Calculated properties

Task: estimate the r²SCAN result for monoclinic PtCaSi (space group P2₁/c, monoclinic).
Answer: shortest interatomic distance 2.356 Å

Task: estimate the r²SCAN result for monoclinic Mn₂V₆Ti (space group C2/m, monoclinic).
Answer: shortest interatomic distance 2.426 Å

Task: estimate the r²SCAN result for MgCdZn4O6 (space group C2/m).
Answer: shortest interatomic distance 2.039 Å

Task: estimate the r²SCAN result for monoclinic AgFeY₃ (space group P2₁/m, monoclinic).
Answer: shortest interatomic distance 2.111 Å

Q: What does PBEsol give for La2FeCoCGe2 (space group Cm)?
A: The shortest interatomic distance is 1.744 Å.

Q: What does r²SCAN give for monoclinic Zn₄Au₂Mg₃ (space group C2/m, monoclinic)?
A: The shortest interatomic distance is 2.458 Å.

Task: estimate the r²SCAN result for monoclinic RuNb₂Te₄ (space group C2/m, monoclinic).
Answer: shortest interatomic distance 2.652 Å

Q: What does HSE06 give for monoclinic BiCa₂F (space group P2₁/c, monoclinic)?
A: The shortest interatomic distance is 2.288 Å.

Q: What does r²SCAN give for monoclinic FePTe (space group P2₁/c, monoclinic)?
A: The shortest interatomic distance is 2.213 Å.

Q: What does r²SCAN give for monoclinic Al₅Ti (space group C2/m, monoclinic)?
A: The shortest interatomic distance is 2.786 Å.

Task: estimate the r²SCAN result for monoclinic Nb₂Ta₂HfC₅ (space group C2/m, monoclinic).
Answer: shortest interatomic distance 2.221 Å

Q: What does r²SCAN give for monoclinic Ni₂Co (space group C2/c, monoclinic)?
A: The shortest interatomic distance is 2.440 Å.

Task: estimate the PBEsol result for monoclinic Tl₅F₃Br₂ (space group C2/m, monoclinic).
Answer: shortest interatomic distance 2.485 Å

Task: estimate the r²SCAN result for monoclinic Ga₂PtY₂ (space group C2/m, monoclinic).
Answer: shortest interatomic distance 2.531 Å

Q: What does PBEsol give for CoNi4 (space group C2/m)?
A: The shortest interatomic distance is 2.436 Å.

Q: What does HSE06 give for monoclinic ordered AgIn₀.₅Ga₀.₅SeTe (space group C2, monoclinic)?
A: The shortest interatomic distance is 2.445 Å.

Q: What does r²SCAN give for monoclinic Ca₈Sr₄Ba (space group C2/m, monoclinic)?
A: The shortest interatomic distance is 3.996 Å.

Q: What does r²SCAN give for Ca2C2At (space group C2/c)?
A: The shortest interatomic distance is 1.286 Å.

Q: What does r²SCAN give for monoclinic Sn₂Pd₃Au₂ (space group C2/m, monoclinic)?
A: The shortest interatomic distance is 2.723 Å.

Q: What does r²SCAN give for monoclinic Ni₃TlO₆ (space group C2/m, monoclinic)?
A: The shortest interatomic distance is 1.879 Å.

Task: estimate the r²SCAN result for monoclinic InCu₂SeS₂ (space group Cc, monoclinic).
Answer: shortest interatomic distance 2.261 Å

Q: What does r²SCAN give for monoclinic Nb₅Ta₆ (space group C2/m, monoclinic)?
A: The shortest interatomic distance is 2.800 Å.

Task: estimate the r²SCAN result for monoclinic PtCs₄O₄ (space group C2/m, monoclinic).
Answer: shortest interatomic distance 1.941 Å

Task: estimate the HSE06 result for monoclinic ZrAg₂Sr₂S₅ (space group C2/m, monoclinic).
Answer: shortest interatomic distance 2.504 Å

Q: What does PBEsol give for monoclinic TaCaBa₂O₆ (space group C2/m, monoclinic)?
A: The shortest interatomic distance is 1.985 Å.

Task: estimate the r²SCAN result for Y3BiTe2 (space group C2/m).
Answer: shortest interatomic distance 3.103 Å

Q: What does PBEsol give for monoclinic Co₂Mn₃ (space group C2/m, monoclinic)?
A: The shortest interatomic distance is 2.402 Å.

Q: What does HSE06 give for monoclinic ZnCu₂SiSSe₃ (space group Cm, monoclinic)?
A: The shortest interatomic distance is 2.161 Å.

Q: What does PBEsol give for monoclinic Ti₂CoS₄ (space group C2/m, monoclinic)?
A: The shortest interatomic distance is 2.265 Å.

Task: estimate the r²SCAN result for monoclinic Ni₂Sc₂Si (space group C2/c, monoclinic).
Answer: shortest interatomic distance 2.341 Å

Task: estimate the PBEsol result for monoclinic InIr (space group C2/m, monoclinic).
Answer: shortest interatomic distance 2.666 Å

Q: What does HSE06 give for monoclinic BiLuO₄ (space group C2/c, monoclinic)?
A: The shortest interatomic distance is 2.006 Å.